{"compound": "GaPdRu2Sc4", "space_group": "R-3m, no. 166", "method": "DFT (r2SCAN)", "N(E) within ~0.2 eV of E_F [states/eV per atom]": 0.412}
{"compound": "Zn5Pd6Hf(010) slab", "space_group": "Cmmm, no. 65", "system": "slab thickness = 6.0 Å", "method": "DFT (r2SCAN)", "N(E) within ~0.2 eV of E_F [states/eV per atom]": 0.584}
{"compound": "In6Ir4Ba(100) slab", "space_group": "I-42m, no. 121", "system": "slab thickness = 10.5 Å", "method": "optB88-vdW", "N(E) within ~0.2 eV of E_F [states/eV per atom]": 0.680}
{"compound": "Co2BaSi2", "system": "(101) thin film, ≈11-Å-thick layer with the outermost Si substituted by As, indices in the ordered crystal's lattice basis", "method": "DFT (PBEsol)", "N(E) within ~0.2 eV of E_F [states/eV per atom]": 0.644, "spin polarisation in the vicinity of the Fermi level [%]": -32.16, "max. atomic spin moment m_s [μ_B]": 0.544}
{"compound": "In4Pt", "space_group": "P4/nbm, no. 125", "method": "WC", "remark": "doubtful", "N(E) within ~0.2 eV of E_F [states/eV per atom]": 0.379}
{"compound": "Sn4AuPd2(0001) slab", "space_group": "R-3m, no. 166", "system": "slab thickness = 9.2 Å", "method": "DFT (PBEsol)", "N(E) within ~0.2 eV of E_F [states/eV per atom]": 0.646}
{"compound": "MoAs2", "space_group": "C2/m, no. 12", "method": "DFT (r2SCAN)", "N(E) within ~0.2 eV of E_F [states/eV per atom]": 0.326}
{"compound": "Hf2TiTe6", "space_group": "R-3", "system": "sheet, 1 layer", "method": "DFT (PBEsol)", "remark": "doubtful: the k-mesh, or the interpolation on it, may be too coarse", "N(E) within ~0.2 eV of E_F [states/eV per atom]": 0.430}